First-principles data

r2SCAN ΔSCF on r2SCAN+rVV10 geometries run on (101)-oriented α-cristobalite SiO2 with a single-silanol surface concentration of 4.9 × 10¹⁴ cm⁻², C atom (in C2H7HfO3Zn; bonded to 2 H, C and Zn) of the adsorbed product of the step Hf-O-H* + ZnEt2 → Hf-O-ZnEt* + C2H6 (earlier: HfCl4 binds at O-H and loses Cl as HCl, then H2O replaces the grafted group's Cl with OH, releasing HCl (three times)), 0.61 nm⁻² coverage (remark: not checked against measurements; the product may have lower forms) finished: core-level C 1s binding-energy shift (relative to C bonded to 2 H, C and Zn in gaseous ZnEt2) = 0.07 eV, initial-state part of the C 1s shift (relative to C bonded to 2 H, C and Zn in gaseous ZnEt2) = 0.72 eV, final-state (screening) part of the C 1s shift (relative to C bonded to 2 H, C and Zn in gaseous ZnEt2) = -0.65 eV
PBEsol ΔSCF on r2SCAN+rVV10 geometries run on non-crystalline HfO2 carrying 6.7 OH per nm² of surface, C atom (bonded to 2 H and 2 C; one of 2 alike) of intact adsorbed BuOH, 0.84 nm⁻² coverage (remark: not checked against measurements; one small patch, and a learned potential made the glass) finished: core-level C 1s binding-energy shift (relative to C bonded to 2 H and 2 C in gaseous BuOH, 1.52 and 1.52 Å from its heavy neighbours) = -0.88 eV
RPBE ΔSCF on r2SCAN+rVV10 geometries run on (0001) face of ruthenium with 25% of its hcp hollows filled by oxygen in a 2×2 superstructure, C atom (bonded to 3 H and N; C-N 1.42 Å; one of 2 alike) of intact adsorbed HfCp(NMe2)3, 0.99 nm⁻² coverage (remark: not checked against measurements) finished: C 1s core-level shift (CLS) referenced to C with 3 H and one N as bonded neighbors in the free CpHf(NMe2)3 molecule, corrected by adding the work function of the adsorbate-free surface = -0.66 eV